formula & system & theory & remark & d$_{min}$(Ru_ads-Zr_surf) [Å] & d$_{min}$(C_ads-Zr_surf) [Å] & d$_{min}$(Ru_ads-N_surf) [Å] & largest-magnitude change in Ru-C bond length on adsorption (signed) [Å] & largest change in C–C bond distance upon adsorption [Å] & largest-magnitude change in C-H bond length on adsorption (signed) [Å] \\
\hline
ruthenocene on a pristine ZrN(100) surface & non-dissociative adsorption, θ = 0.73 nm⁻² & r2SCAN+rVV10 & partly dissociated, with a bond stretched by over 18% & 2.77 & 2.57 & 1.98 & 1.575 & -0.035 & 0.012 \\